transition-state theory on rev-vdW-DF2//r2SCAN+rVV10 gives the reaction O-[C2H6ClSi]* + MoCl5 → O-MoCl4* + [C2H6ClSi]Cl at a full inhibitor layer of dichlorodimethylsilane (bound by SiMe2Cl2 + H* → SiC2H6Cl* + HCl; 2.8 per nm²) on amorphous SiO2 with 4.1×10¹⁴ OH/cm² (surface cell area 1.45 nm², p = 10 Pa) (remark: not checked against measurements; an unconfirmed saddle; one patch of a glass that a learned potential made; the slab has a lower form; with estimated vibrations) a decadic logarithm of the rate coefficient in s⁻¹ for reaction out of the adsorbed state at 400 °C of -7.7.